Computed values

| formula | theory | remark | effective work function [eV] |
|---|---|---|---|
| AlPt gate electrode on amorphous ZrO2 | r2SCAN | a learned potential made the glass; this method failed a lab check: effective work function on HfO₂ | 3.990 |